the study of adsorption in HSE06+D4 (starting from r²SCAN's structures) run on rhombohedral MoB2 (10-14) finished: E_ads(O) from HSE06+D4 = -0.94 eV
r²SCAN+rVV10 run on Nb5S8F2 (R3m) finished: net spin moment = 0.00 μ_B/atom
r²SCAN+rVV10 run on AlNbCl8 (Immm) finished: net spin moment = 0.00 μ_B/atom
r²SCAN run on TaIr3Pd2 (P4mm) finished: G = 141 GPa, E = 361 GPa
r²SCAN run on KBTeO5 (Pna2_1) finished: ΔEf = -1.78 eV per atom
r²SCAN run on KPa3P4 (R-3m) finished: ΔEf = -1.24 eV per atom
r²SCAN run on TiTaC2 (I4_1/amd) finished: mass density = 9.86 g/cm^3, ΔE vs. competing phases = -3 meV/atom, energy of cohesion = 7.87 eV per atom, density of states at the Fermi level = 0.27 per eV per atom
HSE run on CsAlSe2 (C2/c) finished: calculated direct band gap = 3.50 eV, calculated fundamental gap including spin–orbit effects = 3.49 eV
r²SCAN run on MgHfPd2Cd (C2/m) finished: ΔEf = -0.59 eV per atom
r²SCAN run on CsKYSc8Zr5N16 (P2/m) finished: ΔE vs. competing phases = 35 meV/atom, density of states at the Fermi level = 0.06 per eV per atom
r²SCAN+rVV10 run on Ni4Ga3Sb (Im-3m) finished: net spin moment = 0.00 μ_B/atom
r²SCAN run on PrRh4Hg2B2 (P6/mmm) finished: atomic volume = 16.3 Å^3/atom